Calculated properties

[OFR2] orthorhombic AlCuPtRh (Pmmm, orthorhombic): density of states within about 0.2 eV of the Fermi level = 0.409 states/eV per atom, mean Fermi velocity = 3.671 10⁵ m/s
[DFT (LDA)] Ca4N2ClI (R-3m): volume = 19.4 Å³/atom
[DFT (PBEsol)] tetragonal Pd4Zr3Sb4 (I-42m, tetragonal) (remark: without LO-TO splitting): highest zone-center phonon frequency = 224 cm-1
[PET-OMat-S (machine-learned potential)] monoclinic Y4BNS2 (P2/m, monoclinic) (remark: without LO-TO splitting): highest zone-center phonon frequency = 502 cm-1
[DFT (r2SCAN)] monoclinic Al2Cu2S3Te (C2, monoclinic), (100) in-plane biaxial strain of +2.25%, no out-of-plane cell relaxation: calculated band gap = 1.51 eV
[DFT (r2SCAN)] monoclinic VTaGe2Si2 (C2/m, monoclinic): formation energy = -0.20 eV/atom
[OFR2] CdYAl (P63/mmc): volume = 22.2 Å³/atom
[DFT (r2SCAN)] orthorhombic Al3B2As5 (Imm2, orthorhombic): density = 4.182 g/cm³, mean distance to the nearest neighbour = 2.220 Å, lattice constant a = 3.738 Å, lattice constant b = 19.13 Å, lattice constant c = 5.299 Å, mean distance from the As site to its first shell of neighbours = 2.273 Å